DFT results

Within PBEsol, the cubic ZrMnRh2 (110) surface in Fm-3m, cubic (d_slab = 6.6 Å) is found to have a density of states within about 0.2 eV of the Fermi level of 0.673 states/eV per atom, a spin polarisation near the Fermi level of -1.17 % and a largest spin moment on one atom of 4.018 μB.

Within BEEF-vdW, a slab model of the (100) surface of V3Rh7 (around 13 Å thick, {110} surface in the parent cubic setting, substitutional Au on the outermost Rh sites) is found to have a density of states within about 0.2 eV of the Fermi level of 1.004 states/eV per atom.

Within HSE12, a slab model of the (010) surface of NbPd2 (around 10 Å in thickness) is found to have a density of states within about 0.2 eV of the Fermi level of 0.466 states/eV per atom.

the tetragonal ScZrTe (001) surface in P4/nmm, tetragonal (d_slab = 7.9 Å) was studied in HISS, where its density of states within about 0.2 eV of the Fermi level equals 1.024 states/eV per atom.

Within PBEsol, tetragonal Ti2PdSi2 in P4/mbm, tetragonal is found to have a density of states within about 0.2 eV of the Fermi level of 0.527 states/eV per atom, a shear modulus (Hill average) of 103.5 GPa, a Young's modulus (Hill average) of 258.0 GPa, an elastic constant C11 of 307.2 GPa, an elastic constant C12 of 111.3 GPa and an elastic constant C13 of 118.3 GPa.

Within r²SCAN, the (110) surface of Zr2Ag3 in I4/mmm (7.1 Å film) is found to have a density of states within about 0.2 eV of the Fermi level of 0.894 states/eV per atom.

Within LDA, the (101) surface of Sr4IrAu in P4/mmm (8.5 Å film) is found to have a density of states within about 0.2 eV of the Fermi level of 0.407 states/eV per atom.

Within HSEsol, the hexagonal MnFeSi (10-10) surface in P-62m, hexagonal (d_slab = 21.8 Å) is found to have a density of states within about 0.2 eV of the Fermi level of 0.265 states/eV per atom, a spin polarisation near the Fermi level of -37.86 % and a largest spin moment on one atom of 3.825 μB.

Within PBEsol, the monoclinic VMo4 (100) surface in C2/m, monoclinic (d_slab = 12.6 Å) is found to have a density of states within about 0.2 eV of the Fermi level of 0.721 states/eV per atom.

The (100) surface of MgYSn2 in I4/mmm (4.5 Å film) was studied in SCAN+rVV10 (remark: doubtful), where its density of states within about 0.2 eV of the Fermi level equals 0.966 states/eV per atom.

cubic SrTl in Pm-3m, cubic was studied in rMS-RPBEl, where its density of states within about 0.2 eV of the Fermi level equals 0.545 states/eV per atom and its mean Fermi velocity equals 8.449 10⁵ m/s.

A (100) film of Co2N (about 8 Å thick, with Ir for the outermost Co) was studied in HSE06, where its density of states within about 0.2 eV of the Fermi level equals 0.369 states/eV per atom.

Pd2ZnIn in Fm-3m was studied in PBEsol, where its density of states within about 0.2 eV of the Fermi level equals 0.368 states/eV per atom and its mean Fermi velocity equals 9.653 10⁵ m/s.

Within BLYP, tetragonal BaZn2Sb2 in P4/nmm, tetragonal (remark: doubtful) is found to have a density of states within about 0.2 eV of the Fermi level of 0.357 states/eV per atom.

tetragonal Pu2Rh2In in P4/mbm, tetragonal was studied in PBEsol, where its density of states within about 0.2 eV of the Fermi level equals 2.713 states/eV per atom, its spin polarisation near the Fermi level equals 82.66 % and its largest spin moment on one atom equals 4.570 μB.

the hexagonal Y3NiGa3Si2 (10-10) surface in P-62m, hexagonal (d_slab = 11.8 Å) was studied in HSEsol, where its density of states within about 0.2 eV of the Fermi level equals 0.226 states/eV per atom.

Within PBEsol, tetragonal MgIn4Ga4 in I4/mmm, tetragonal (remark: doubtful) is found to have a density of states within about 0.2 eV of the Fermi level of 0.377 states/eV per atom.

the tetragonal Y2HfRh2 (100) surface in P4/mbm, tetragonal (d_slab = 13.9 Å) was studied in v2-sregTM, where its density of states within about 0.2 eV of the Fermi level equals 0.998 states/eV per atom.

the hexagonal Ni3Sn (10-10) surface (d_slab = 13.6 Å) was studied in HSE03, where its density of states within about 0.2 eV of the Fermi level equals 0.490 states/eV per atom.

trigonal SrLaIr2Ga2 in P-3m1, trigonal was studied in HSEsol, where its density of states within about 0.2 eV of the Fermi level equals 0.542 states/eV per atom.

Within HSE06, a (11-20) film of TiRhGe (about 9 Å thick (on the ordered crystal's own axes)) is found to have a density of states within about 0.2 eV of the Fermi level of 0.523 states/eV per atom.

Within vdW-DF2, Ti2WCu in P4/mmm is found to have a density of states within about 0.2 eV of the Fermi level of 0.987 states/eV per atom and a mean Fermi velocity of 3.227 10⁵ m/s.

the tetragonal LaAgSb2 (100) surface in P4/nmm, tetragonal (d_slab = 4.4 Å) was studied in PBEsol (remark: doubtful), where its density of states within about 0.2 eV of the Fermi level equals 0.505 states/eV per atom.

Within PBEsol, the (001) surface of Au5Ag6Sn in Immm (12.3 Å film) (remark: doubtful) is found to have a density of states within about 0.2 eV of the Fermi level of 0.251 states/eV per atom.

Within optB88-vdW, the hexagonal Mg3Y3IrZn2 (10-10) surface in P-62m, hexagonal (d_slab = 18.5 Å) is found to have a density of states within about 0.2 eV of the Fermi level of 1.114 states/eV per atom.

the monoclinic Hf2Ta3Si4 (010) surface in P21/c, monoclinic (d_slab = 10.2 Å) was studied in r²SCAN (remark: doubtful: the average over energy may be far from the value at the Fermi level itself, and can even change the other way), where its density of states within about 0.2 eV of the Fermi level equals 0.440 states/eV per atom.

Within vdW-DF-cx, the rhombohedral ZrTi2VN4 (11-20) surface in R-3m, rhombohedral (d_slab = 7.5 Å) is found to have a density of states within about 0.2 eV of the Fermi level of 0.573 states/eV per atom.

A (110) film of Ca3Pd2Au (about 7 Å thick, with Hg for the outermost Au) was studied in r²SCAN (remark: doubtful), where its density of states within about 0.2 eV of the Fermi level equals 0.346 states/eV per atom.

Within mBEEF, the trigonal RuIr2Co2 (10-10) surface in P-3m1, trigonal (d_slab = 9.2 Å) is found to have a density of states within about 0.2 eV of the Fermi level of 1.015 states/eV per atom, a spin polarisation near the Fermi level of -15.04 % and a largest spin moment on one atom of 2.055 μB.

Within r²SCAN+SOC, the (110) surface of RuPdAs in F-43m (8.1 Å film) is found to have a density of states within about 0.2 eV of the Fermi level of 0.578 states/eV per atom.

Within r²SCAN, the monoclinic Fe3Si4 (001) surface in C2/m, monoclinic (d_slab = 4.4 Å) is found to have a density of states within about 0.2 eV of the Fermi level of 0.519 states/eV per atom, a spin polarisation near the Fermi level of -49.37 % and a largest spin moment on one atom of 1.956 μB.

monoclinic NbMoS2Se2 in Cm, monoclinic was studied in LDA, where its density of states within about 0.2 eV of the Fermi level equals 0.583 states/eV per atom.